First-principles data

Within r2SCAN, a random alloy of NiSi0.25Ge0.75 [Pnma] is found to have an enthalpy of mixing of 7.2 meV/atom, an Ω (regular solution model) of 0.076 eV per shared site, a theoretical density of 7.71 g/cm^3 and an excess volume relative to Vegard's law of 0.1 %. A (101)-oriented surface of strontium cobalt osmium oxide Sr₂CoOsO₆ [I4/m, tetragonal] (a half-occupied layer of Co termination above O) was studied in r2SCAN, where its work function equals 3.87 eV. Within r2SCAN, a self-trapped hole polaron in barium hafnium nitride BaHfN₂ [P4/nmm, tetragonal] (remark: no self-trapped carrier was found) is found to have an E_trap of 0.00 eV. Within r2SCAN, a (110)-oriented surface of Bi₂O₂(SO₄) [C2/c, monoclinic] (O (out of 5 O) termination above O (out of OS), S (out of OS), 4 O (out of 5 O) and Bi) is found to have a vertical relaxation of surface oxygen (negative towards the centre of the slab) of 0.21 Å. Within HSE06, Hf replacing Al complexed with a vacancy on the La sublattice in rhombohedral lanthanum aluminum oxide is found to have an Eb for (Hf_Al-V_La)[−] formed from Hf_Al[+] + V_La[2−] (positive = bound) of 0.70 eV and an Eb for (Hf_Al-V_La)[2−] formed from Hf_Al[+] + V_La[3−] (positive = bound) of 0.78 eV. Within r2SCAN, the (001) surface of wadsleyite (Mg2SiO4) [Imma] (ending in half a plane of Mg2O8 over Mg) is found to have an occupied surface-state energy relative to the VBM of 1.51 eV, an offset of the empty surface band minimum below the bulk CBM of 1.53 eV and a direction-averaged surface stress (tensile positive) of 1.0 N/m. Zr replacing Y in yttrium silver telluride YAgTe₂ [P-42₁m, tetragonal] was studied in DD-RSH-CAM, where its (+/0) defect level above the top of the valence band equals 0.75 eV, its (+/0) defect level below the bottom of the conduction band equals 0.76 eV, its (0/−) defect level above the top of the valence band equals 1.48 eV and its (0/−) defect level below the bottom of the conduction band equals 0.04 eV. Within r2SCAN, a single molybdenum impurity atom in rock-salt titanium mononitride [Fm-3m, cubic] (remark: it replaces Ti; with a chemical potential of -2.86 eV for the replaced atom) is found to have a solution enthalpy referenced to the pure solute element of 0.36 eV. A (010)-oriented surface of orthorhombic yttrium trifluoride (F termination above YF, from the bulk band edges) was studied in HSE06, where its CBM depth below vacuum equals 0.52 eV. Within r²SCAN with HSE06 band edges, an interstitial H atom in gallium aluminum phosphide Ga₇AlP₈ [F-43m, cubic] is found to have a (+/−) defect level above the top of the valence band of 1.21 eV and a (+/−) defect level below the bottom of the conduction band of 1.06 eV. A (010)-oriented surface of Zn₂GeAs₃ [Cc, monoclinic] (a half-occupied layer of Zn₂As₂ termination above ZnGeAs₂) was studied in r2SCAN, where its specific surface energy equals 0.75 J m⁻². N replacing Se in Sc₂Se₂S [C2/m, monoclinic] (growth conditions most conducive to defect formation) was studied in r²SCAN with HSE06 band edges, where its formation energy (charge 0, Fermi level at VBM) equals 2.25 eV and its formation energy (charge -1, Fermi level at VBM) equals 2.27 eV.